DFT results

[PET-MAD-S 1.6 (machine-learned potential)] Hg₂MgZnSe₄ (Fmm2): energy per atom referenced to the I4̄ atomic arrangement = 3.299 meV/atom
[r2SCAN] EuPtGe₃ (I4mm): D(E) averaged from about 0.2 eV below to about 0.2 eV above EF = 0.569 states/eV per atom, near-EF spin polarization = 46.45 %, largest atomic spin magnetic moment = 6.469 Bohr magnetons
[HSE06+BSE] BaSrSc₄O₈ (P3̄1m): refractive index n at 589 nm with electron-hole interaction = 1.980
[GFN1-xTB (tight binding)] Pb₃CdSeTe₃ (Cm): mean atomic volume = 29 Å3/atom
[HSE06] ScPt₅As (P4/mmm): ΔHf = -1.0 eV/atom
[PBEsol] RbGdSeS (P2/m), on the lattice of CsGdSeS: calculated energy band gap = 1.4 eV
[PBEsol] RhPdNi₂Ge₂ (P4mm), uniaxial strain ε = -0.75% along [100]: D(E) averaged from about 0.2 eV below to about 0.2 eV above EF = 0.391 states/eV per atom, strain energy = 0.227 meV/atom, σ_uniaxial (tensile > 0) = -0.683 GPa
[PET-OMat-S (machine-learned potential)] Hf2ZrN2 (R3m), at 2.5 GPa: mean atomic volume = 14 Å3/atom
[rev-vdW-DF2] V2PSe2 (R-3m), on the lattice of Ti2PSe2: D(E) averaged from about 0.2 eV below to about 0.2 eV above EF = 0.887 states/eV per atom, near-EF spin polarization = 11.30 %, largest atomic spin magnetic moment = 0.211 Bohr magnetons
[r2SCAN] ZrAgGa (P-62m): mean atomic volume = 18 Å3/atom
[PBEsol+DMFT] TiMnSe₈ (P422): maximum long-time d-shell magnetic moment in the paramagnetic phase = 1.018 Bohr magnetons, largest instantaneous d-shell magnetic moment = 2.166 Bohr magnetons, quasiparticle mass enhancement 1/Z = 1.632
[PBEsol] Cu2ZnSnS3Se (Cc), +3% biaxial strain in the (001) plane: D(E) averaged from about 0.4 eV below to about 0.4 eV above EF = 0.323 states/eV per atom, strain energy = 11.61 meV/atom, mean biaxial stress (tension positive) = 3.144 GPa